Q: What does PBEsol give for In2Ga2Al3P7 (space group I-4m2, tetragonal) (-3% uniaxial strain along [001])?
A: The unit-cell parameter a is 3.982 Å, the unit-cell parameter c is 37.87 Å, the mass density is 3.688 g/cm3, the mean nearest-neighbour distance is 2.387 Å, the min. P–1NN distance is 2.363 Å and the longest P bond length in the first coordination shell is 2.507 Å.

Q: What does GFN1-xTB (tight binding) give for B3N2P (space group Cm, monoclinic) (+2.4% uniaxial strain along [010]) (remark: doubtful)?
A: The conduction-band effective mass is 1.73 m_0.

Q: What does r²SCAN give for a 2D sheet of Pt2Se3S?
A: The electron affinity is 4.41 eV.

Task: estimate the PBEsol result for BaCdAsF (space group P4/nmm, tetragonal) (+3% uniaxial strain along [001]).
Answer: mean transverse normal strain -0.739 %

Q: What does r²SCAN give for Sc3InN4 (space group C2/m) (-0.75% uniaxial strain along [001])?
A: The calculated smallest direct gap is 1.374 eV.

Experiment gives BP (zinc-blende, F-43m) at ambient pressure an electronic permittivity of 8.2.
Q: What does LDA give for wurtzite boron phosphide (space group P63mc, hexagonal) (at 7.5 GPa)?
A: The min. optical phonon freq. at Γ (imag. as negative) is 209.6 cm^-1 and the mean clamped-ion dielectric constant is 9.155.

Q: What does PBEsol give for Pb3ZrSn2O9 (space group Pmm2) (+0.5% biaxial strain in the (001) plane)?
A: The V/N is 14.0 Å³ per atom.

Q: What does PET-OMAD-S (machine-learned potential) give for Ag4Rh2HgSi (space group R3m, rhombohedral)?
A: The bulk modulus is 144 GPa.